{"formula": "Cs5Br3I2", "sg": "C2/m", "case": "neutral iodine interstitial (I_i), 30-site supercell", "xc": "r2SCAN+D3(BJ)-ATM", "cell spin magnetic moment [μ_B]": 1, "largest local spin magnetic moment μ_spin [μ_B]": 0.443}
{"formula": "MgRbBO3", "sg": "P213", "case": "neutral boron interstitial (B_i), 24-site supercell", "xc": "GGA-PBEsol", "cell spin magnetic moment [μ_B]": 1, "largest local spin magnetic moment μ_spin [μ_B]": 0.122, "median energy of optical excitations [eV]": 10.43}
{"formula": "hexagonal perovskite NiBaO3", "case": "vanadium substituting for nickel, 1 of 6 replaced", "xc": "PBEsol+SOC", "cell spin magnetic moment [μ_B]": 1, "largest local spin magnetic moment μ_spin [μ_B]": 0.242, "maximum on-site orbital magnetic moment (absolute value) [μ_B]": 0.039}
{"formula": "Na2NiVF7", "sg": "Imma", "case": "neutral V-on-Ni antisite, 44-atom cell", "xc": "GGA-PBEsol", "remark": "not the ground state; doubtful: the moment doesn't fit the electron count, so bands are partly filled on this k-mesh", "cell spin magnetic moment [μ_B]": 16.81, "largest local spin magnetic moment μ_spin [μ_B]": 1.799}
{"formula": "FeSi-type CoSi", "case": "titanium substituting for cobalt (Ti_Co), 1 of 16 replaced", "xc": "optB86b-vdW", "remark": "doubtful: the moment doesn't fit the electron count, so bands are partly filled on this k-mesh", "cell spin magnetic moment [μ_B]": 2.256, "largest local spin magnetic moment μ_spin [μ_B]": 0.499}
{"formula": "In8P3As5", "sg": "P3m1", "case": "mercury substituting for indium (Hg_In) (site 3 of 8), 1 of 24 replaced", "xc": "LDA", "remark": "doubtful", "cell spin magnetic moment [μ_B]": 0.000, "largest local spin magnetic moment μ_spin [μ_B]": 0.000}
{"formula": "2H-SiC", "sg": "P63mc", "case": "H substituting for Si, 1 in 24", "xc": "r²SCAN", "cell spin magnetic moment [μ_B]": 0.999, "largest local spin magnetic moment μ_spin [μ_B]": 0.375}
{"formula": "Zn3Ni2Ge", "sg": "Fd-3m", "case": "iron substituting for nickel (Fe_Ni), 1 of 8 replaced", "xc": "BEEF-vdW", "remark": "doubtful", "cell spin magnetic moment [μ_B]": 2.169}
{"formula": "orthorhombic Ba2SiO4", "sg": "Pnma", "case": "niobium substituting for silicon (Nb_Si), 1 of 4 replaced", "xc": "r²SCAN", "cell spin magnetic moment [μ_B]": 0.999}
{"formula": "TiGeO4", "sg": "Pmmm", "case": "N substituting for O (next to 3 Ge), 3.12% N", "xc": "r²SCAN", "cell spin magnetic moment [μ_B]": 1, "largest local spin magnetic moment μ_spin [μ_B]": 0.747}
{"formula": "R-Nb2O5", "sg": "C2/m", "case": "P substituting for O (next to 3 Nb), 1 in 30", "xc": "LDA", "cell spin magnetic moment [μ_B]": 1.001, "largest local spin magnetic moment μ_spin [μ_B]": 0.344}
{"formula": "Li2HOCl", "sg": "P4mm", "case": "neutral H vacancy, 40-atom cell", "xc": "LDA", "cell spin magnetic moment [μ_B]": 1, "largest local spin magnetic moment μ_spin [μ_B]": 0.656}
{"formula": "α-SSn", "case": "Re incorporated on the Sn sublattice, site fraction 1/16", "xc": "r2SCAN+rVV10", "cell spin magnetic moment [μ_B]": 1.014, "largest local spin magnetic moment μ_spin [μ_B]": 0.706}
{"formula": "TiZrBa2O6", "sg": "Fm-3m", "case": "neutral titanium interstitial (Ti_i), 30-site supercell", "xc": "r2SCAN+D3(BJ)-ATM", "remark": "doubtful: the moment doesn't fit the electron count, so bands are partly filled on this k-mesh", "cell spin magnetic moment [μ_B]": 1.592, "largest local spin magnetic moment μ_spin [μ_B]": 0.403}
{"formula": "KYO2", "sg": "P63/mmc", "case": "neutral H interstitial, 32-atom cell", "xc": "GGA-PBEsol", "remark": "doubtful", "cell spin magnetic moment [μ_B]": 0.333, "largest local spin magnetic moment μ_spin [μ_B]": 0.010}
{"formula": "Mo3WS4Te4", "sg": "P-6m2", "case": "neutral missing molybdenum atom (v_Mo) (next to 6 Te), 48-site supercell", "xc": "BEEF-vdW", "cell spin magnetic moment [μ_B]": 0.003, "largest local spin magnetic moment μ_spin [μ_B]": 0.000}
{"formula": "Cu3GaAl2Se6", "sg": "C2", "case": "Co substituting for Al (site 1 of 3), 1 in 8", "xc": "GAM", "remark": "doubtful: the moment doesn't fit the electron count, so bands are partly filled on this k-mesh", "cell spin magnetic moment [μ_B]": 2.764, "largest local spin magnetic moment μ_spin [μ_B]": 2.131}
{"formula": "TiSiO4", "sg": "F-43m", "case": "aluminum substituting for titanium (Al_Ti), 1 of 4 replaced", "xc": "LAK", "cell spin magnetic moment [μ_B]": 1, "largest local spin magnetic moment μ_spin [μ_B]": 0.125}
{"formula": "Au3NbTe4", "sg": "P-43m", "case": "Cd substituting for Au, 1 in 12", "xc": "mBEEF", "cell spin magnetic moment [μ_B]": 1, "largest local spin magnetic moment μ_spin [μ_B]": 0.384}
{"formula": "wurtzite BeO", "sg": "P63mc", "case": "Rh substituting for Be, 1 in 18", "xc": "MGGAC", "cell spin magnetic moment [μ_B]": 2.999, "largest local spin magnetic moment μ_spin [μ_B]": 2.242}
{"formula": "CoRuHfSc", "sg": "P4mm", "case": "zirconium substituting for hafnium (Zr_Hf), 1 of 8 replaced", "xc": "r²SCAN", "remark": "doubtful", "cell spin magnetic moment [μ_B]": 2.936}
{"formula": "Ta2RuNiSi2", "sg": "R3m", "case": "neutral Ta vacancy (next to 1 Ni and 3 Ru), 24-atom cell", "xc": "r2SCAN+rVV10", "cell spin magnetic moment [μ_B]": 0.912, "largest local spin magnetic moment μ_spin [μ_B]": 0.171}
{"formula": "NiF4", "sg": "P-1", "case": "chlorine substituting for fluorine (Cl_F) (3-fold site), 1 of 28 replaced", "xc": "r2SCAN+rVV10", "cell spin magnetic moment [μ_B]": 14, "largest local spin magnetic moment μ_spin [μ_B]": 1.750}
{"formula": "GaCs3F6", "sg": "R-3", "case": "oxygen substituting for fluorine (O_F), 1 of 24 replaced", "xc": "GGA-PBEsol", "cell spin magnetic moment [μ_B]": 1, "largest local spin magnetic moment μ_spin [μ_B]": 0.798}